Computed values

Q: What does r2SCAN+U give for AlInNi2O5 (space group Cmcm)?
A: The density is 6.44 g/cm³ and the energy relative to competing phases is 69 meV per atom.

Task: estimate the r2SCAN+rVV10 result for WAuSe3 (space group P-3m1).
Answer: density 9.75 g/cm³, energy relative to competing phases 154 meV per atom, cohesive energy of the solid 4.31 eV atom⁻¹ and density of states at the Fermi level 0.30 per eV per atom

Task: estimate the r²SCAN result for CrHf3N5 (space group P-1).
Answer: heat of formation -1.52 eV atom⁻¹

Q: What does r²SCAN give for NiBa3Te4 (space group Pmmn)?
A: The heat of formation is -1.60 eV atom⁻¹.

Q: What does r²SCAN give for the (110) Ga4Fe10V5Si surface (space group I4/m)?
A: The surface energy σ is 2.43 J/m².

Q: What does r2SCAN+rVV10 give for VBeS3 (space group C2221)?
A: The density is 2.76 g/cm³, the energy relative to competing phases is 349 meV per atom and the cohesive energy of the solid is 4.39 eV atom⁻¹.

Q: What does r2SCAN+rVV10 give for MgSiO5C (space group P1)?
A: The density is 2.74 g/cm³.

Q: What does r2SCAN+rVV10 give for Zr3InN5 (space group Cmcm)?
A: The density is 6.87 g/cm³, the energy relative to competing phases is 81 meV per atom and the cohesive energy of the solid is 6.36 eV atom⁻¹.

Task: estimate the r2SCAN+rVV10 result for Ta2NO7 (space group C2/m).
Answer: density 5.55 g/cm³, energy relative to competing phases 288 meV per atom, cohesive energy of the solid 6.12 eV atom⁻¹ and density of states at the Fermi level 0.31 per eV per atom

Task: estimate the r2SCAN+U+rVV10 result for SnHg2Cu2O5 (space group P-1).
Answer: volume 14.5 Å³/atom

Q: What does r²SCAN give for ZrScY2O5N (space group P21)?
A: The B_0 is 183 GPa.

Q: What does r2SCAN+U give for Gd2Cr2O7 (space group I41/a)?
A: The density is 6.98 g/cm³ and the energy relative to competing phases is 58 meV per atom.